* tetragonal LaC2 [I4/mmm], (110) surface, 8.4 Å film: DFT (r2SCAN) E<sub>surf</sub> 0.65 J/m^2
* rutile TiO<sub>2</sub> [P4<sub>2</sub>/mnm, No. 136], (100)-oriented surface, slab thickness = 11.6 Å: r2SCAN+rVV10 (remark: doubtful: it includes the strain energy of another functional's geometry) E<sub>surf</sub> 1.20 J/m^2 [experiment: TiO2 (rutile, P42/mnm): mean surface energy = 2.2 J/m² (surface enthalpy)]
* YSc<sub>2</sub>N<sub>3</sub> [P-3m1, No. 164], (10-10)-oriented surface, slab thickness = 8.5 Å: PET-OMat-S (machine-learned potential) E<sub>surf</sub> 2.66 J/m^2
* GaAl<sub>4</sub>As<sub>4</sub>Sb [R3m, No. 160], (11-20)-oriented surface, slab thickness = 4.1 Å: PET-MAD-S 1.6 (machine-learned potential) E<sub>surf</sub> 0.62 J/m^2
* baddeleyite-type NbNO [P2<sub>1</sub>/c, No. 14], (010)-oriented surface, slab thickness = 10.0 Å: DFT-PBEsol E<sub>surf</sub> 2.93 J/m^2
* BaTlSiH [P3m1, No. 156], (11-20)-oriented surface, slab thickness = 4.5 Å: DFT (LDA) (remark: doubtful: it includes the strain energy of another functional's geometry) E<sub>surf</sub> 0.85 J/m^2
* Pb<sub>2</sub>OFCl [Cmme, No. 67], (110)-oriented surface, slab thickness = 10.6 Å: SevenNet-l3i5 (machine-learned potential) E<sub>surf</sub> 0.30 J/m^2
* tetragonal WSi2 [I4/mmm], (001) surface, 11.7 Å film: PET-OMAD-S (machine-learned potential) E<sub>surf</sub> 2.48 J/m^2
* In<sub>2</sub>Bi [P6<sub>3</sub>/mmc, No. 194], (11-20)-oriented surface, slab thickness = 10.8 Å: DFT-PBE (remark: doubtful: it includes the strain energy of another functional's geometry) E<sub>surf</sub> 0.25 J/m^2
* covellite CuS [P6<sub>3</sub>/mmc, No. 194], (0001)-oriented surface, slab thickness = 5.4 Å: DFT-PBE (remark: doubtful: it includes the strain energy of another functional's geometry) E<sub>surf</sub> 0.62 J/m^2
* MgCdS<sub>2</sub> [P4/mmm, No. 123], (110)-oriented surface, slab thickness = 10.6 Å: SevenNet-l3i5 (machine-learned potential) E<sub>surf</sub> 0.25 J/m^2
* Li<sub>2</sub>RuSb<sub>2</sub> [Cmcm, No. 63], (010)-oriented surface, slab thickness = 7.0 Å: DFT-PBEsol E<sub>surf</sub> 0.18 J/m^2
* ScInO<sub>3</sub> [C2/m, No. 12], (100)-oriented surface, slab thickness = 5.8 Å: DFT-PBE E<sub>surf</sub> 0.88 J/m^2
* RuCo<sub>3</sub>Al<sub>4</sub> [P4/mmm, No. 123], (110)-oriented surface, slab thickness = 4.1 Å: SevenNet-0 (machine-learned potential) E<sub>surf</sub> 2.24 J/m^2
* Al<sub>3</sub>PAs<sub>2</sub> [Cc, No. 9], (010)-oriented surface, slab thickness = 17.9 Å: revPBE (remark: doubtful: it includes the strain energy of another functional's geometry) E<sub>surf</sub> 0.72 J/m^2
* dhcp Al, (0001)-oriented surface, slab thickness = 4.7 Å: EAM (force field) E<sub>surf</sub> 0.85 J/m^2 [experiment: Al (Fm-3m): mean surface energy = 0.98 J/m² (crystal-vapor)]
* antifluorite Rh<sub>2</sub>P, (111)-oriented surface, slab thickness = 19.0 Å: PET-OMAD-S (machine-learned potential) E<sub>surf</sub> 1.94 J/m^2
* hexagonal delafossite ScCuO<sub>2</sub>, (11-20)-oriented surface, slab thickness = 4.8 Å: DFT-PBEsol E<sub>surf</sub> 1.20 J/m^2
* NiCu<sub>5</sub> [C2/m, No. 12], (100)-oriented surface, slab thickness = 11.4 Å: DFT-PBE E<sub>surf</sub> 1.57 J/m^2
* LuScPCl [R3m, No. 160], (11-20)-oriented surface, slab thickness = 3.8 Å: DFT-PBEsol E<sub>surf</sub> 1.11 J/m^2
* GaAlAsSb [R3m, No. 160], (11-20)-oriented surface, slab thickness = 8.4 Å: SevenNet-0 (machine-learned potential) E<sub>surf</sub> 0.43 J/m^2
* HfSiO<sub>4</sub> [Cmmm, No. 65], (010)-oriented surface, slab thickness = 9.8 Å: DFT-PBEsol (remark: doubtful: it includes the strain energy of another functional's geometry) E<sub>surf</sub> 1.62 J/m^2
* CoNiSi<sub>2</sub> [Pmc2<sub>1</sub>, No. 26], (010)-oriented surface, slab thickness = 11.5 Å: DFT-PBEsol E<sub>surf</sub> 3.33 J/m^2
* CaMg2Bi2 [P-3m1], (0001) surface, 7.6 Å film: PW91 (remark: doubtful: it includes the strain energy of another functional's geometry) E<sub>surf</sub> 0.49 J/m^2